{"compound": "AlIrLa", "space_group": "P4/nmm, No. 129", "method": "DFT (PBE)", "D_calc [g/cm³]": 9.04, "cohesive energy [eV per atom]": 5.79, "Fermi-level density of states [per eV per atom]": 0.81}
{"compound": "PdBaSi2O6", "space_group": "I4/mmm, No. 139", "method": "r2SCAN+rVV10", "V/N [Å³ per atom]": 14.1}